Calculations on an In atom (neighbours O at 2.11, 2.12, 2.19, 2.19 and 2.30 Å; nearest metal Zn at 3.09 Å; 4.18 Å from the defect) at an O vacancy with one H 2.7 Å away (charge 0; as H on metal; the missing O was bonded to 1 In, 1 Ga and 1 Zn; the metals nearest to the vacant site are In at 2.0 Å, Zn at 2.1 Å, Zn at 2.3 Å, Zn at 3.1 Å and In at 3.2 Å) in InGaZnO4 with an amorphous structure with r²SCAN (remark: a learned potential made the glass; the structure isn't a minimum in HSE06; it may ionize in a larger cell; this form is never the stable one in HSE06) yield a spin-up minus spin-down s-electron count in the atomic PAW sphere of 0.005 electrons, an α minus β p-electron population in the atom's PAW sphere of 0.001 electrons and a d spin density integrated over the atom's PAW sphere of 0.000 electrons.